| formula | symmetry | system | method | remark | result | lab value |
|---|---|---|---|---|---|---|
| HgGeSe | C2/m | - | AM05 | doubtful: it includes the strain energy of another functional's geometry | energy of formation -0.09 eV/atom | - |
| GaGeP | P3m1 | - | PET-OMat-S (machine-learned potential) | - | volume 21.9 Å³/atom | - |
| FeSi-type CoGe | - | (001) plane strained biaxially by -3.6% | r²SCAN | - | density 9.404 g/cm³; mean distance to the nearest neighbour 2.316 Å; shortest distance from Ge to its first shell of neighbours 2.316 Å; longest distance from Ge to its first shell of neighbours 2.857 Å; strain normal to the (001) plane 4.169 % | unstrained CoGe (Ni3Sn4 type, C2/m): density 8.24 g/cm³ (pycnometric) |
| Pd6FeMg | Fmm2 | - | r²SCAN | - | net moment 0.61 μB/atom | - |
| Pt6TiY | P4/mmm | - | r²SCAN | - | lattice constant a 4.014 Å; lattice constant c 7.999 Å; density 16.85 g/cm³; mean distance to the nearest neighbour 2.766 Å | - |
| Al3Pd2U | P6/mmm | - | HISS | not the ground state; doubtful | volume 17.9 Å³/atom | - |
| SnTi2SSe5 | P3m1 | - | rev-vdW-DF2 | - | density of states within about 0.2 eV of the Fermi level 0.277 states/eV per atom | - |
| C2Br3N | P21/c | pressure: 1.5 GPa | r2SCAN+D3(BJ) | - | computed band gap 3.41 eV | - |
| InGaAl3Sb5 | Cm | +1.6% biaxial strain in the (001) plane | PET-OMat-S+D3(BJ) (machine-learned potential) | - | energy relative to the unstrained cell 3.534 meV/atom; mean in-plane stress, positive in tension 1.162 GPa | - |
| TaMoSi2C4 | P3m1 | - | PET-OMat-S (machine-learned potential) | - | volume 12.0 Å³/atom | - |
| MgMn2B2 | I4/mmm | - | r²SCAN | doubtful: it relaxed to a cell whose proportions differ from the given one's by over 8% | elastic constant C13 95.09 GPa; elastic constant C33 326.0 GPa; elastic constant C44 89.37 GPa; largest spin moment on one atom 2.272 μB; Poisson's ratio (Hill average) 0.251 | - |
| RuRbCs2F6 | I4/m | - | HSE | doubtful: it includes the strain energy of another functional's geometry | energy of formation -2.55 eV/atom | - |